{"compound": "zinc-blende Si0.5Ge0.5", "system": "F-vacancy pair (F_{i}–v_{Ge}), ordered compound, not a random alloy, M_tot(q = +1) = 0 μB, M_tot(q = 0) = 1 μB", "method": "HISS + one-dimensional multiphonon theory with HSE06 coupling", "remark": "the same atoms are lower as another defect; one charge is never the lowest (negative U); from an extrapolated curve; such values missed their lab check badly, and real capture can be far faster", "direct multiphonon capture cross-section at 300 K (hole capture at charge 0) [cm²]": 3.1e-14}
{"compound": "monoclinic hafnium dioxide", "system": "H-F pair (H_{i}–F_{i}), net magnetization 1 μB (q = -1), 0 μB (q = -2), metastable geometry for q = -2", "method": "HSE06 + one-dimensional multiphonon theory", "remark": "one charge is never the lowest (negative U); the pair isn't bound at some charges; one charge would lose its carrier to a band; such values missed their lab check badly, and real capture can be far faster", "direct multiphonon capture cross-section at 300 K (electron capture at charge -1) [cm²]": 1.2e-19, "direct multiphonon capture cross-section at 150 K (electron capture at charge -1) [cm²]": 1.4e-22, "direct multiphonon capture cross-section at 450 K (electron capture at charge -1) [cm²]": 1.9e-18, "direct multiphonon capture coefficient at 300 K (electron capture at charge -1) [cm³/s]": 1.1e-12, "activation energy of the capture cross-section near 300 K (electron capture at charge -1) [eV]": 0.20}
{"compound": "4H-carborundum", "space_group": "P6_3mc", "system": "Ta interstitial (Ta_{i}), net magnetization 0 μB (q = +1), 1 μB (q = 0)", "method": "r²SCAN + one-dimensional multiphonon theory with HSE06 coupling", "remark": "a lower electronic state was found; from an extrapolated curve; other routes probably dominate; such values missed their lab check badly, and real capture can be far faster", "direct multiphonon capture cross-section at 300 K (electron capture at charge +1) [cm²]": 1.2e-14}
{"compound": "beta-Si3N4", "space_group": "P63/m", "system": "Si on N's site next to a vacancy of N, on the N site with 3 Si neighbours at a mean 1.73 Å and the N site with 3 Si neighbours at a mean 1.74 Å, net spin 0 μB at charge +2 and 1 μB at charge +1, in a metastable form at charge +1", "method": "r²SCAN + one-dimensional multiphonon theory with HSE06 coupling", "remark": "such values missed their lab check badly, and real capture can be far faster", "direct multiphonon capture cross-section at 300 K (hole capture at charge +1) [cm²]": 2.2e-23}
{"compound": "corundum (aluminium oxide)", "system": "Rh interstitial (Rh_{i}), net magnetization 1 μB (q = 0), 0 μB (q = -1)", "method": "HSE06 + one-dimensional multiphonon theory", "remark": "one vibration describes it poorly; depends on where the coupling is taken; such values missed their lab check badly, and real capture can be far faster", "direct multiphonon capture cross-section at 300 K (electron capture at charge 0) [cm²]": 1.4e-14, "direct multiphonon capture cross-section at 150 K (electron capture at charge 0) [cm²]": 1.9e-14, "direct multiphonon capture cross-section at 450 K (electron capture at charge 0) [cm²]": 1.3e-14, "direct multiphonon capture coefficient at 300 K (electron capture at charge 0) [cm³/s]": 2.6e-07, "activation energy of the capture cross-section near 300 K (electron capture at charge 0) [eV]": -0.01}
{"compound": "α-quartz silicon dioxide", "system": "P substituting for O (P_{O}), net magnetization 1 μB (q = 0), 0 μB (q = -1)", "method": "HSE06 + one-dimensional multiphonon theory", "remark": "depends on where the coupling is taken; such values missed their lab check badly, and real capture can be far faster", "direct multiphonon capture cross-section at 300 K (electron capture at charge 0) [cm²]": 9.6e-22, "direct multiphonon capture cross-section at 150 K (electron capture at charge 0) [cm²]": 4.3e-22, "direct multiphonon capture cross-section at 450 K (electron capture at charge 0) [cm²]": 3.4e-21, "direct multiphonon capture coefficient at 300 K (electron capture at charge 0) [cm³/s]": 1.6e-14, "activation energy of the capture cross-section near 300 K (electron capture at charge 0) [eV]": 0.06}
{"compound": "gallium(III) nitride", "system": "nitrogen–gallium divacancy (v_{N}–v_{Ga}), net magnetization 1 μB (q = +1), 0 μB (q = 0)", "method": "DD-r²SCAN + one-dimensional multiphonon theory with HSE06 coupling", "remark": "other routes probably dominate; depends on where the coupling is taken; such values missed their lab check badly, and real capture can be far faster", "direct multiphonon capture cross-section at 300 K (electron capture at charge +1) [cm²]": 1.6e-22}
{"compound": "m-zirconium oxide", "system": "Ru substituting for Zr (Ru_{Zr}), net magnetization 2 μB (q = 0), 1 μB (q = -1)", "method": "r²SCAN + one-dimensional multiphonon theory with HSE06 coupling", "remark": "the host also self-traps holes; from an extrapolated curve; other routes probably dominate; such values missed their lab check badly, and real capture can be far faster", "direct multiphonon capture cross-section at 300 K (hole capture at charge -1) [cm²]": 4.7e-22}